First-principles data

crystal  symmetry  case  functional  result
Fe6As2P  P-6  -  r²SCAN  density of electronic states g(E) within roughly 0.4 eV on either side of the Fermi level 0.797 states/eV per atom; spin polarisation in the vicinity of the Fermi level -44.13 %; maximum local spin moment 2.687 Bohr magnetons
CoPdTe4  P2/m  neutral Pd vacancy, 24-atom cell  PBEsol  density of electronic states g(E) within roughly 0.4 eV on either side of the Fermi level 0.533 states/eV per atom
O4 Ti1 W1  No. 113  neutral W vacancy, 24-atom cell  PBEsol  density of electronic states g(E) within roughly 0.4 eV on either side of the Fermi level 0.225 states/eV per atom
C2 N3 Nb3 W2  No. 156  B at the C position (site 1 of 2), 25% B  PBEsol  density of electronic states g(E) within roughly 0.4 eV on either side of the Fermi level 0.257 states/eV per atom
Mo1 S4 Zr1  No. 187  Nb at the Mo position, 11.1% Nb  optB86b-vdW  density of electronic states g(E) within roughly 0.4 eV on either side of the Fermi level 0.247 states/eV per atom
FeB-type titanium monosilicide  -  neutral Ti vacancy, 32-atom cell  r²SCAN  density of electronic states g(E) within roughly 0.4 eV on either side of the Fermi level 0.461 states/eV per atom
Nb1 S2 Se2 W1  No. 156  -  optB88-vdW  density of electronic states g(E) within roughly 0.4 eV on either side of the Fermi level 0.389 states/eV per atom
Co1 In2 Ni1  No. 123  -  PBEsol  density of electronic states g(E) within roughly 0.4 eV on either side of the Fermi level 0.601 states/eV per atom; spin polarisation in the vicinity of the Fermi level -12.49 %; maximum local spin moment 0.733 Bohr magnetons
6R-calcium disilicide  -  -  r²SCAN  density of electronic states g(E) within roughly 0.4 eV on either side of the Fermi level 0.140 states/eV per atom
ordered Mg0.5Zn0.5Ag3  No. 123  Al at the Mg position, 1 in 4  r²SCAN  density of electronic states g(E) within roughly 0.4 eV on either side of the Fermi level 0.267 states/eV per atom
Ni4AuCuSn2  R-3m  -  r²SCAN  density of electronic states g(E) within roughly 0.4 eV on either side of the Fermi level 0.506 states/eV per atom
ordered Sn0.2Ge0.8  No. 8  neutral Sn vacancy, 30-atom cell  PBE  density of electronic states g(E) within roughly 0.4 eV on either side of the Fermi level 0.247 states/eV per atom
tungsten mononitride  No. 186  (10-10) surface plane, 10.0 Å film  PBE  density of electronic states g(E) within roughly 0.4 eV on either side of the Fermi level 0.603 states/eV per atom
D023 ZrAl3  I4/mmm  neutral Zr-on-Al antisite (site 1 of 3), 40-atom cell  rev-vdW-DF2  density of electronic states g(E) within roughly 0.4 eV on either side of the Fermi level 0.365 states/eV per atom
Al4 Cu2 Ni1 Pt1  No. 25  -  r²SCAN+rVV10  density of electronic states g(E) within roughly 0.4 eV on either side of the Fermi level 0.239 states/eV per atom
Nb1 S2 Se2 Ta1  No. 187  Sb at the Nb position, 1 in 4  rev-vdW-DF2  density of electronic states g(E) within roughly 0.4 eV on either side of the Fermi level 0.532 states/eV per atom